DFT results

Task: estimate the DFT-PBEsol result for tetragonal ZrCd3 in I4/mmm, tetragonal.
Answer: DOS within ~0.2 eV of EF 0.453 states/eV per atom

Task: estimate the MACE-MPA-0+D3(BJ) (machine-learned potential) result for monoclinic Cu2CdSnO4 in C2/m, monoclinic (biaxial ε∥ = -2%, (001) plane).
Answer: energy relative to the unstrained structure 7.251 meV atom⁻¹ and average in-plane stress (σxx + σyy)/2 (tensile > 0) -4.037 GPa

Q: What does PBE+D3(BJ) give for Ga4Se3S in P3m1 (+2% biaxial strain in the (0001) plane)?
A: The strain perpendicular to the (0001) plane is -1.317 %.

Task: estimate the r2SCAN+D3(BJ) result for hexagonal WSe3 in P6/mmm, hexagonal.
Answer: E_form 0.20 eV/atom

Task: estimate the DFT-PBEsol result for monoclinic GaAl6P7 in Cm, monoclinic.
Answer: E_form -0.55 eV/atom

Q: What does PET-OMAD-S+D3(BJ) (machine-learned potential) give for monoclinic HfSnS2Se2 in Pm, monoclinic (uniaxially strained by -1% along [001])?
A: The energy relative to the unstrained structure is 0.674 meV atom⁻¹ and the applied uniaxial stress (σ > 0 for tension) is -0.967 GPa.

Task: estimate the r2SCAN+D3(BJ) result for orthorhombic AlB3N4 in Imm2, orthorhombic (at 4.5 GPa).
Answer: conduction-band effective mass 0.52 m_0

Q: What does DFT-PBE give for tetragonal Sr3ZrTi2O9 in P4/mmm, tetragonal ((001) biaxial strain, ε∥ = +3%, ε⊥ = 0)?
A: The average nearest-neighbor distance is 2.179 Å, the smallest first-neighbour distance of oxygen is 1.924 Å and the longest O bond length in the first coordination shell is 2.132 Å.

Q: What does r2SCAN+rVV10 give for Sb2STe2 in R3m?
A: The mean atomic volume is 29.5 Å³ per atom.

Q: What does DFT-PBEsol give for hexagonal ordered Si0.5Ge0.5 in P6_3mc, hexagonal (biaxial ε∥ = -4.5%, (0001) plane)?
A: The unit-cell edge length a is 3.744 Å, the lattice constant c is 13.13 Å, the calculated density is 4.197 g/cm³, the average nearest-neighbor distance is 2.338 Å, the smallest first-neighbour distance of silicon is 2.312 Å and the longest Si bond length in the first coordination shell is 2.399 Å.

Q: What does DFT-PBE give for ZnCrTe2 in Pmmm (remark: not the ground state)?
A: The net magnetic moment μ is 0.00 Bohr magnetons per atom.

Task: estimate the rVV10 result for GeSb2Se4 in R-3m.
Answer: calculated density 5.764 g/cm³, average nearest-neighbor distance 2.836 Å, unit-cell edge length a 4.096 Å, lattice constant c 37.60 Å and shortest interatomic distance involving Ge 2.815 Å

Task: estimate the DFT-PBEsol result for a 2D sheet of ordered AlSe0.5S0.5.
Answer: E_form -0.75 eV/atom

Task: estimate the DFT-PBE result for hexagonal VNbSe4 in P-6m2, hexagonal (remark: doubtful: it includes the strain energy of another functional's geometry).
Answer: E_form -0.77 eV/atom

Q: What does DFT-PBEsol give for cubic ordered Ba0.5Sr0.5HfO3 in Fm-3m, cubic?
A: The E_form is -3.48 eV/atom.

Q: What does DFT-PBEsol give for rhombohedral Mo2CrN3 in R32, rhombohedral?
A: The DOS within ~0.4 eV of EF is 0.627 states/eV per atom and the total-energy difference E − E(ordered R-3) is 6.791 meV atom⁻¹.

Q: What does HSE06@PBE give for AgBiF4 in R-3m?
A: The computed Eg is 4.22 eV.

Q: What does SevenNet-0 (machine-learned potential) give for orthorhombic ordered Pb2SnS2Te0.5Se0.5 in Amm2, orthorhombic (biaxial ε∥ = +0.5%, (001) plane)?
A: The mean atomic volume is 29.5 Å³ per atom.

Q: What does DFT-PBE give for CdZnO2 in R3m (remark: doubtful: the gap is so narrow that the bands may be crossed or inverted)?
A: The computed minimum direct band gap is 0.018 eV.

Q: What does HSE06+D3(BJ) give for trigonal Se in P3_121, trigonal?
A: The computed Eg is 1.11 eV.
In the lab, it shows a band gap of 1.8 eV (grey (trigonal)).

Q: What does DFT-PBE give for Sr2ZrTiO6 in I4/m (+3% biaxial strain in the (110) plane)?
A: The lattice constant c is 8.401 Å, the calculated density is 4.958 g/cm³, the average nearest-neighbor distance is 2.146 Å, the smallest first-neighbour distance of zirconium is 2.079 Å, the longest Zr bond length in the first coordination shell is 2.148 Å and the strain perpendicular to the (110) plane is -1.620 %.

Task: estimate the vdW-DF-cx result for trigonal TiGeCSi in P3m1, trigonal.
Answer: DOS within ~0.2 eV of EF 0.131 states/eV per atom

Task: estimate the PET-OMAD-S (machine-learned potential) result for hexagonal ZrSiC2 in P6_3mc, hexagonal.
Answer: C44 27.91 GPa

Task: estimate the GW (G0W0@PBE) result for α-Li3N (biaxial ε∥ = +2%, (0001) plane).
Answer: computed minimum direct band gap 1.918 eV

Task: estimate the DFT-PBEsol result for VTa2NbO8 in Cmm2 (+1% biaxial strain in the (001) plane).
Answer: unit-cell edge length a 6.798 Å, lattice parameter b 6.864 Å, lattice constant c 5.900 Å, calculated density 7.645 g/cm³, average nearest-neighbor distance 2.004 Å and smallest first-neighbour distance of oxygen 1.986 Å

Q: What does DFT-PBEsol give for monoclinic PbPTe3 in P2_1/c, monoclinic?
A: The direction-averaged hole mass mh (harmonic mean) is 0.356 m_0.

Task: estimate the revPBE result for Nb3TaN4 in Pm-3m (remark: doubtful: it includes the strain energy of another functional's geometry).
Answer: E_form -0.81 eV/atom

Q: What does HSE06@PBE give for a 2D sheet of ordered InSe0.5S0.5 (+4.8% uniaxial strain along the shortest lattice vector, other dimensions fixed) (remark: doubtful)?
A: The VBM depth below vacuum is 6.49 eV.

Task: estimate the DFT-PBE result for orthorhombic TiSiO4 in Cmmm, orthorhombic.
Answer: isotropic shear modulus μ (Hill approximation) 144.4 GPa and E_Hill 359.8 GPa

Task: estimate the RPBE result for orthorhombic TaVO5 in Pmn2_1, orthorhombic.
Answer: computed Eg 1.68 eV

Q: What does PET-OMat-S (machine-learned potential) give for HfZrV2O8 in Pm?
A: The softest optical mode frequency at q = 0 (negative if unstable) is 27.75 cm^-1.

Task: estimate the PBE+D3(BJ) result for 2H-WSe2 in P63/mmc (+1.5% biaxial strain in the (0001) plane).
Answer: softest optical mode frequency at q = 0 (negative if unstable) 24.97 cm^-1 and average high-frequency dielectric constant 13.19